First-principles data

otherwise H-covered Si(001)-2×1, reaction Si2Cl6(g) → Si2Cl5* + Cl* (dissociative adsorption) at the two atoms of one dimer (bare Si and bare Si), 2.36 nm² cell
functional: transition-state theory on rev-vdW-DF2//r2SCAN+rVV10
remark: r2SCAN+rVV10 missed its lab check on barriers
log10(k_f/s⁻¹) at 800 °C starting from the adsorbed pre-reaction complex: 11.3
log10(k_f/s⁻¹) at 1000 °C starting from the adsorbed pre-reaction complex: 11.4

LaAlO3 with the perovskite structure, (001) film at +3% biaxial strain, space group Imma, pseudocubic axes a ≤ b, single domain at 0 K and fixed strain
functional: PBEsol
remark: not checked against measurements
effective dielectric constant perpendicular to the film plane over a ±1 MV/cm field range: 24.3
through-thickness polarization induced by a 1 MV/cm field: 2.07 μC/cm2
electrostatic energy density stored at 1 MV/cm along the film normal: 1.03 J/cm³

clean Cu(111), reaction [C4H10N]* + HfCp(NMe2)3 → NMe2* + [C4H10N]Hf(C5H5)(NMe2)2 (HfCp(NMe2)3 = (cyclopentadienyl)tris(dimethylamido)hafnium) at a full inhibitor layer of butylamine (bound by BuNH2 → C4H10N* + ½ H2; 6.1 per nm²), less one molecule per cell,, supercell area 1.48 nm², p_gas = 10 Pa
functional: transition-state theory on rev-vdW-DF2//r2SCAN+rVV10
remark: not checked against measurements; a higher saddle may lie on the way; an inhibitor lifts off the surface, over an unknown barrier; from a constrained structure, not a true saddle; includes a rearrangement of the surface; the top may be a constrained point on the way into the layer; with estimated vibrations
log10 of the forward rate constant from the adsorbed state (s⁻¹) at 250 °C: -13.1

reaction MoH(NH2)Cp2* + H* → Mo(NH2)Cp2* + H2* on Mo/N-terminated β-Mo2N(001)
functional: rev-vdW-DF2
remark: this method puts whole depositions too far uphill
reaction energy at infinite separation of the adsorbed species: 0.43 eV

amorphous Si3N4 with 4.3 NH2 and 4.3 NH per 100 Å² of surface, reaction [C2F3O2]* + Ru(EtCp)2 → EtCp* + [C2F3O2]Ru(EtCp) (Ru(EtCp)2 = bis(ethylcyclopentadienyl)ruthenium) at a full inhibitor layer of CF3COOH (bound by CF3COOH + NH2* → C2O2F3* + NH3; 3.4 per nm²), supercell area 1.16 nm², p_gas = 10 Pa
functional: transition-state theory on r2SCAN+rVV10
remark: not checked against measurements; a structure isn't fully relaxed; from a constrained structure, not a true saddle; its edge-sharing tetrahedra may be unusually reactive; one patch of a glass that a learned potential made; other bonds change too; the slab has a lower form; with estimated vibrations
log10 of the pre-exponential factor for the reaction from the adsorbed state in s⁻¹ at 250 °C: 12.9
log10 of the forward rate constant from the adsorbed state (s⁻¹) at 250 °C: -42.5

reaction H2O* + O* → 2 OH* on Si-terminated C54-TiSi2(111)
functional: rev-vdW-DF2
remark: this method missed its lab check
E_act vs. separately adsorbed reactants: 0.05 eV

monoclinic HfO2 in P21/c, tin-for-hafnium substitution next to an oxygen interstitial, charge +2, atom: Hf with 8 O at 2.04 to 2.26 Å, 2.3 Å from the defect
functional: r2SCAN
net Bader charge on Hf in the ground state: 2.62 e
change in Hf Bader charge relative to the perfect crystal: -0.03 e

amorphous Ga2O3, Ga atom (bonded to 4 O; 2.85 Å from the defect) at an O vacancy holding two H (charge +2; as one H on metal and a hydroxyl; the missing O was bonded to 4 Ga; nearest metals Ga at 1.8 Å, Ga at 2.1 Å, Ga at 2.2 Å, Ga at 2.4 Å and Ga at 3.3 Å)
functional: r2SCAN
remark: such values missed their lab check; a learned potential made the glass
⁷¹Ga quadrupolar coupling constant C_Q: 12.4 MHz
EFG asymmetry parameter η: 0.72

the gas-phase reaction As(OEt)3 + H2O → As(OH)(OEt)2 + EtOH
functional: ωB97M-V
remark: not checked against measurements; the barrier from the reactants' complex may be much higher
single-step enthalpy of the transition state relative to separated reactants at 298 K: 95.2 kJ/mol
Gibbs free energy of activation at 298 K and 1 bar (one step, relative to separated reactants): 147 kJ/mol
Gibbs free energy of activation at 500 K and 1 bar (one step, relative to separated reactants): 181 kJ/mol
Gibbs free energy of activation at 700 K and 1 bar (one step, relative to separated reactants): 214 kJ/mol
ΔS‡ (298 K, 1 bar), one step, relative to separated reactants: -173 J/(mol K)

transition state for diffusion of C into the Al-terminated θ-CuAl2(001) surface, C at 1.4 at./nm², between its strongest binding sites on the surface and within 2.15 Å below it
functional: rev-vdW-DF2
vertical position of C above the clean surface's outermost atoms: 0.68 Å
closest carbon–aluminum contact distance: 1.92 Å
closest carbon–copper contact distance: 1.98 Å
q_Bader(C): -1.79 e

gaseous OsO3F2, name: difluorotrioxoosmium
functional: PBE0-D3(BJ)//ωB97X-D3(BJ)
remark: not checked against measurements
vertical electron affinity: 3.74 eV
AEA: 4.00 eV

Si32C16O48H32 supercell representing OSG (SiCOH) with one CH2 bridge per three oxygen bridges, one N2 molecule
functional: transition-state theory on r2SCAN on r2SCAN+rVV10 geometries
remark: not checked against measurements; the glass is a bond-switching model; uncertain by an order of magnitude or more; a real film may be far more permeable; in some cells the top is approximate, as no saddle converged
log10 of the permeation coefficient in mol/(m·s·Pa) (low-pressure limit, 25 °C, median of 5 cells): -28.6
log10 of the permeation coefficient in mol/(m·s·Pa) (low-pressure limit, 200 °C, median of 5 cells): -23.4
log10 of the permeation coefficient in mol/(m·s·Pa) (low-pressure limit, 400 °C, median of 5 cells): -20.7